Within r2SCAN+U, orthorhombic Ag2NiScF7 (space group Imm2, #44) is found to have a principal component of the electric field gradient at the nickel site of -2.44 ×10²¹ V/m², a ηQ(Ni) of 0.05, a Ni quadrupolar coupling magnitude of 9.55 MHz, a maximum nickel nuclear quadrupole resonance (NQR) frequency of 4.77 MHz, a principal component of the electric field gradient at the scandium site of 2.17 ×10²¹ V/m² and a ηQ(Sc) of 0.47.
Within r²SCAN, Co6ZnGa5 (space group Cmmm) is found to have a principal component of the electric field gradient at the zinc site of -0.69 ×10²¹ V/m², a ηQ(Zn) of 0.29, a Zn quadrupolar coupling magnitude of 2.05 MHz and a maximum zinc nuclear quadrupole resonance (NQR) frequency of 0.605 MHz.
rhombohedral Mg4Pd3Cu (space group R-3m, #166) was studied in r²SCAN, where its principal component of the electric field gradient at the copper site equals 0.32 ×10²¹ V/m², its ηQ(Cu) equals 0.00, its Cu quadrupolar coupling magnitude equals 1.69 MHz and its maximum copper nuclear quadrupole resonance (NQR) frequency equals 0.844 MHz.
Gd5Ru2O12 (space group C2/m) was studied in r²SCAN, where its principal component of the electric field gradient at the ruthenium site equals -2.01 ×10²¹ V/m², its ηQ(Ru) equals 0.70, its Ru quadrupolar coupling magnitude equals 22.3 MHz and its maximum ruthenium nuclear quadrupole resonance (NQR) frequency equals 6.21 MHz.
Within r²SCAN, orthorhombic MoSi (space group Cmcm, #63) is found to have a principal component of the electric field gradient at the molybdenum site of -4.55 ×10²¹ V/m², a ηQ(Mo) of 0.22, a Mo quadrupolar coupling magnitude of 2.42 MHz, a maximum molybdenum nuclear quadrupole resonance (NQR) frequency of 0.720 MHz, a principal component of the electric field gradient at the silicon site of -2.39 ×10²¹ V/m² and a ηQ(Si) of 0.09.
Y6C4Te (space group Cmcm) was studied in r²SCAN, where its principal component of the electric field gradient at the tellurium site equals -12.4 ×10²¹ V/m² and its ηQ(Te) equals 0.37.
AgCu2Se2 (space group P-3m1) was studied in r2SCAN+rVV10, where its principal component of the electric field gradient at the silver site equals -2.10 ×10²¹ V/m², its ηQ(Ag) equals 0.05, its principal component of the electric field gradient at the copper site equals 1.96 ×10²¹ V/m², its ηQ(Cu) equals 0.02, its Cu quadrupolar coupling magnitude equals 10.4 MHz and its maximum copper nuclear quadrupole resonance (NQR) frequency equals 5.21 MHz.
Within r2SCAN+rVV10, BaGdCuSe2S (space group Cmcm) is found to have a principal component of the electric field gradient at the selenium site of 9.61 ×10²¹ V/m², a ηQ(Se) of 0.15, a principal component of the electric field gradient at the sulfur site of 5.33 ×10²¹ V/m², a ηQ(S) of 0.74, a S quadrupolar coupling magnitude of 8.94 MHz and a maximum sulfur nuclear quadrupole resonance (NQR) frequency of 4.86 MHz.